First-principles data

DFT-r2SCAN gives V5Sb4 in I4/m a formation energy from the elements of -0.17 eV atom⁻¹.
DFT-PBEsol gives a neutral K-on-Te antisite in K2PdTe2 in C2/m (35-atom cell) a computed largest energy gap near the Fermi level of 0.330 eV and a computed E_gap (HOMO-LUMO) of 0.000 eV.
DFT (LDA) predicts that a neutral missing In atom (next to 1 Ga, 1 S and 4 Te) in In3GaTeS3 in Pm (pure-element reservoirs, 32-atom supercell) (remark: doubtful: it includes the strain energy of another functional's geometry) has an E_form of 2.44 eV.
DFT (LDA) predicts that Ge6Si5C3 in Cm has a mean density of states in a window of roughly ±0.4 eV centred on E_F of 0.068 states/eV per atom.
r2SCAN+SOC predicts that the (11-20) surface of HfWSi2C4 in P3m1 (4.8 Å film) has a work function Φ of 4.00 eV.
DFT-r2SCAN gives NbRu2Zn in Immm a Debye temperature (elastic) of 400.7 K.
HSE06+D3(BJ) gives a sheet of Hf2TaS4Se2 in C2/m (3 layers) a mean density of states in a window of roughly ±0.2 eV centred on E_F of 0.263 states/eV per atom.
r2SCAN+SOC gives a C dopant on a P site (next to 6 Ti) in HfTi3As2P2 in P3m1 (site fraction 1/8) a mean density of states in a window of roughly ±0.4 eV centred on E_F of 0.394 states/eV per atom.
MS-B86bl gives a Sc3CoCu2(101) slab in P4/mmm (slab thickness = 9.0 Å) a mean density of states in a window of roughly ±0.2 eV centred on E_F of 0.851 states/eV per atom, a spin polarization near E_F of 0.03 % and a largest atomic spin magnetic moment of 1.005 μB.
DFT-HSE06 predicts that a Sb dopant on a S site in CsAuS in Cmcm (site fraction 1/8) has a computed largest energy gap near the Fermi level of 1.378 eV, a computed E_gap (HOMO-LUMO) of 1.180 eV, a net μ_spin per cell of 1 μB and a largest atomic spin magnetic moment of 0.306 μB.
DFT-PBEsol gives Sr3Hg2SnGe in C2/c a formation energy from the elements of -0.56 eV atom⁻¹.
r2SCAN+SOC gives a CaMgLa2(110) slab in P4mm (slab thickness = 10.4 Å) (remark: doubtful: it includes the strain energy of another functional's geometry) a surface energy of 0.67 J m-2.